DFT results

Mg₃Sc₃Tl₂ [Amm2]; MACE-MPA-0 (machine-learned potential); VRH shear modulus G 18.43 GPa; modulus of elasticity (Hill average) 48.69 GPa
HfZrN₂ [P4/mmm]; MACE-MPA-0 (machine-learned potential); VRH shear modulus G 124.4 GPa; modulus of elasticity (Hill average) 322.9 GPa; C11 418.9 GPa; C12 224.9 GPa; C13 151.0 GPa; C33 507.8 GPa
Cs₂Te₃ [Cmc2₁]; r2SCAN meta-GGA; VRH shear modulus G 6.58 GPa; modulus of elasticity (Hill average) 16.47 GPa; Poisson's ratio (Hill) 0.253; v_L (polycrystal) 2.076 km s⁻¹; transverse wave speed c_T in a polycrystalline solid 1.194 km s⁻¹
Ga2Al3N5 [R3m]; SevenNet-l3i5 (machine-learned potential); VRH shear modulus G 102.6 GPa; modulus of elasticity (Hill average) 259.8 GPa; C11 359.4 GPa; C12 114.9 GPa; C13 81.00 GPa; C33 389.4 GPa
YSc₅N₆ [P2/m]; PET-OMAD-S (machine-learned potential); VRH shear modulus G 152.2 GPa; modulus of elasticity (Hill average) 361.8 GPa; Poisson's ratio (Hill) 0.188; v_L (polycrystal) 9.170 km s⁻¹; transverse wave speed c_T in a polycrystalline solid 5.682 km s⁻¹; Θ_D (elastic) 822.2 K
InAlGa2As2Bi2 [Pm]; DFT (PBEsol) (remark: doubtful); VRH shear modulus G 24.40 GPa; modulus of elasticity (Hill average) 63.03 GPa; Poisson's ratio (Hill) 0.292; v_L (polycrystal) 3.652 km s⁻¹; transverse wave speed c_T in a polycrystalline solid 1.981 km s⁻¹; Θ_D (elastic) 215.8 K
HfNiSi₄ [R3̄m]; PET-OMat-S (machine-learned potential); VRH shear modulus G 64.39 GPa; modulus of elasticity (Hill average) 166.2 GPa; C11 203.2 GPa; C12 106.4 GPa; C13 71.06 GPa; C33 292.8 GPa
InGaNSb [Pmm2]; PET-OMAD-S (machine-learned potential); VRH shear modulus G 17.43 GPa; modulus of elasticity (Hill average) 48.16 GPa; Poisson's ratio (Hill) 0.382; v_L (polycrystal) 3.787 km s⁻¹; transverse wave speed c_T in a polycrystalline solid 1.657 km s⁻¹; Θ_D (elastic) 202.1 K